DFT results

At the optB88-vdW//r2SCAN+rVV10 level, bis(ethylcyclopentadienyl)ruthenium adsorbed on a full inhibitor layer of butyltrihydroxysilane (bound by Si(nBu)(OH)3 + NH2* → SiC4H11O3* + NH3; 3.4 per nm²), less one molecule per cell, on amorphous Si3N4 surface with 4.3 NH2 nm⁻² and 4.3 NH nm⁻² (lateral cell area: 1.16 nm²) (remark: not checked against measurements; one patch of a glass that a learned potential made; the reference layer relaxed to a lower form; the slab has a lower form) shows an adsorption energy for molecular (undissociated) adsorption, negative if favorable of -1.63 eV. At the optB88-vdW//r2SCAN+rVV10 level, tricarbonyl(trimethylenemethane)ruthenium adsorbed on a full inhibitor layer of butyl(dimethylamino)dimethylsilane (bound by SiMe2(nBu)(NMe2) + H* → SiC6H15* + C2H7N; 2.1 per nm²), less one molecule per cell, on amorphous SiO2 with 4.1 OH per 100 Å² of surface (lateral cell area: 1.45 nm²) (remark: not checked against measurements; one patch of a glass that a learned potential made; the slab has a lower form) shows an adsorption energy for molecular (undissociated) adsorption, negative if favorable of -0.88 eV. At the rev-vdW-DF2//r2SCAN+rVV10 level, MoCl5 adsorbed on a full inhibitor layer of trimethoxy(propyl)silane (bound by Si(nPr)(OMe)3 → SiC5H13O2* + CH2O* + ½ H2; 2.0 per nm²), less one molecule per cell, on pristine W(110) (lateral cell area: 1.48 nm²) (remark: not checked against measurements; its electronic state is in doubt; the reference layer relaxed to a lower form) shows an adsorption energy for molecular (undissociated) adsorption, negative if favorable of -6.25 eV. At the optB88-vdW//r2SCAN+rVV10 level, tetrakis(tert-butoxo)hafnium adsorbed on a full inhibitor layer of ethanol (bound by EtOH → C2H5O* + ½ H2; 5.7 per nm²) on pristine Ru(0001) (lateral cell area: 1.57 nm²) (remark: not checked against measurements) shows an adsorption energy for molecular (undissociated) adsorption, negative if favorable of -1.15 eV. At the optB88-vdW//r2SCAN+rVV10 level, TiCl4 adsorbed on a full inhibitor layer of acetic acid (bound by AcOH → C2H3O2* + ½ H2; 5.6 per nm²), less one molecule per cell, on clean TiN (100) facet (lateral cell area: 1.78 nm²) (remark: not checked against measurements) shows an adsorption energy for molecular (undissociated) adsorption, negative if favorable of -1.70 eV.